Calculated properties

compound	space group	case	theory	remark	result	measured
cotunnite-type zirconium dioxide	Pnma	-	r2SCAN meta-GGA	doubtful: two programs disagree under PBEsol	refractive index at a wavelength of 193 nm 3.278	ZrO2 (phase not stated): refractive index = 2.2 (mean index)
ordered SnGe1.5Si0.5N4	R3m	neutral Sn vacancy (6-fold site), 28-atom host supercell	r²SCAN+D3(BJ)	-	net μ_spin per cell 4 μ_B; maximum local spin moment 0.547 μ_B	-
SnPdRh2	I4/mmm	(100)-oriented surface, film thickness 4.1 Å	r²SCAN+rVV10	doubtful: it includes the strain energy of another functional's geometry	surface formation energy 2.04 J m⁻²	-
Al6CuPt3	P3m1	(11-20)-oriented surface, film thickness 4.2 Å	HSE06 hybrid DFT	doubtful	DOS near E_F (about ±0.2 eV) 0.330 states/eV per atom	-
Pd4Cr	I4/m	(001)-oriented surface, film thickness 7.7 Å	MS1	not the ground state	total magnetic moment per atom 0.69 μB/atom	-
Mo2VTiN4	P-6m2	(11-20)-oriented surface, film thickness 5.6 Å	r2SCAN meta-GGA	-	DOS near E_F (about ±0.2 eV) 0.631 states/eV per atom	-
Al3MnY3Si2	P-62m	-	GGA-PBEsol	not the ground state	polycrystalline transverse sound velocity 4.053 km/s; Debye temperature from elastic constants 501.8 K	-
CrMn4Se8	R-3m	neutral Se self-interstitial, 26-atom host supercell	r2SCAN meta-GGA	-	DOS near E_F (about ±0.4 eV) 0.362 states/eV per atom; spin polarization ratio near the Fermi energy 32.70 %; net μ_spin per cell 36.14 μ_B; maximum local spin moment 4.163 μ_B	-
YAu2Al4Si	P4/nmm	In substituting for Au (5-fold site), 1 in 8	HSE06 hybrid DFT	-	substitutional energy 2.57 eV	-
Ga3PdSc4	Pmm2	neutral Ga vacancy (site 1 of 3), 32-atom supercell, referenced to the pure elements	GGA-PBEsol	-	defect formation energy 2.08 eV	-
NiFe2Te2	-	vanadium on the Fe site in a sheet, 1-in-8 replacement	DFT-LDA	doubtful: it includes the strain energy of another functional's geometry	substitutional energy -1.11 eV	-
IrRb2O2F4	C2/m	(110)-oriented surface, film thickness 20.7 Å	DFT-LDA	-	DOS near E_F (about ±0.2 eV) 0.563 states/eV per atom; spin polarization ratio near the Fermi energy 96.64 %; maximum local spin moment 0.398 μ_B	-
ZnHgCdSe3	Cm	(010)-oriented surface, film thickness 10.5 Å	GGA-PBEsol	-	ionization potential (IP) 5.50 eV	-
CoHfSi	I4/mmm	(100)-oriented surface, film thickness 3.7 Å	r²SCAN+rVV10	-	DOS near E_F (about ±0.2 eV) 1.145 states/eV per atom	-
Cd2HgSeTe2	C2	As substituting for Te, 1 in 8	PBEsol+D3(BJ)	doubtful: it includes the strain energy of another functional's geometry	substitutional energy 0.95 eV	-
GaB2P3	Imm2	(100)-oriented surface, film thickness 10.1 Å	HSE06 hybrid DFT	-	surface formation energy 1.16 J m⁻²	-
ReTl2Cl2Br4	C2/m	(001)-oriented surface, film thickness 17.7 Å	GGA-PBEsol	not the ground state	total magnetic moment per atom 0.33 μB/atom	-
C15 Cr2Nb	-	vanadium on the Cr site, 1-in-16 replacement	vdW-DF-cx	-	DOS near E_F (about ±0.4 eV) 1.071 states/eV per atom	-
ordered Hg0.4Zn0.6S	Imm2	-	PET-OMat-S (machine-learned potential)	-	wavenumber of the lowest-lying optical phonon at the Brillouin zone centre (negative if imaginary) 24.50 1/cm	-
AlGa2AsSe3	Cm	(010)-oriented surface, film thickness 3.9 Å	HSE12	-	CBM depth below vacuum 3.03 eV	-
KAsF6 (potassium hexafluoroarsenate)	R-3m	-	r²SCAN+D3(BJ)-ATM	-	theoretical energy gap 6.37 eV	-
YMg2	I4_1/amd	Lu on the Y site, 1-in-8 replacement	HSE06 hybrid DFT	-	DOS near E_F (about ±0.4 eV) 0.692 states/eV per atom	-
Al6PAs5	C2	-	HSE06 hybrid DFT	-	a-axis lattice constant 12.63 Å; unit cell dimension b 5.646 Å; c 7.987 Å; mass density 3.489 g/cc; mean nearest-neighbor separation 2.425 Å; interaxial angle β in the conventional cell 108.4 deg	-
Ir2Si	Pnma	Ru on the Ir site (site 1 of 2), 1-in-16 replacement	GGA-PBEsol	-	DOS near E_F (about ±0.4 eV) 0.464 states/eV per atom	-
SnGeSi6	Pmm2	C substituting for Ge, 1 in 4	GGA-PBEsol	-	substitutional energy 1.57 eV	-
V2U	Fd-3m	neutral U vacancy, in the vanadium-rich limit, using a cell of 24 atoms	MACE-MPA-0 (machine-learned potential)	-	defect formation energy 3.55 eV	-
CV2	Pbcn	(110)-oriented surface, film thickness 10.6 Å	DFT-LDA	-	DOS near E_F (about ±0.2 eV) 0.884 states/eV per atom	-
Al3Pt4Sc	R-3m	-	N12	-	DOS near E_F (about ±0.4 eV) 0.353 states/eV per atom	-
ordered Ga0.625Al0.375P0.75As0.25	Cm	Si on the P site (site 4 of 6), 1-in-12 replacement	r2SCAN meta-GGA	-	a-axis lattice constant 12.97 Å; unit cell dimension b 3.881 Å; c 13.59 Å; average distance from the dopant site to its 4 nearest neighbors 2.393 Å; relative change in volume per atom 0.580 %	-
orthorhombic iridium monosilicide	-	-	rVV10	-	DOS near E_F (about ±0.2 eV) 0.445 states/eV per atom	-
Bi2ZnF12	P-1	-	DFT-LDA	-	electron effective mass m* 0.73 m_0	-
AgNCO	P2_1/m	-	rev-vdW-DF2	-	energy at which optical absorption first reaches 10 per micrometre 2.857 eV; reflectance (589 nm) 18.20 %; refractive index at a wavelength of 589 nm 2.488; optical constant k at λ = 589 nm 0.004; refractive index at a wavelength of 193 nm 1.391; optical constant k at λ = 193 nm 1.340	-